Simulation summary

At the RPBE + defect scattering theory level, AuAl2 in Fm-3m, No. 225 (remark: not checked against measurements; spin-orbit coupling would change it) shows a residual resistivity per at.% excess Au in the dilute limit, with Au_Al antisite defects of 4.50 μΩ cm and a residual resistivity per at.% excess Al in the dilute limit, with Al_Au antisite defects of 2.26 μΩ cm.